Computed values

ordered VTa0.5Nb0.5S4 (Immm) by PBE (remark: doubtful: it includes the strain energy of another functional's geometry) => ΔE_mix vs. Cmmm VNbS4 and Cmmm VTaS4 -0.834 meV/atom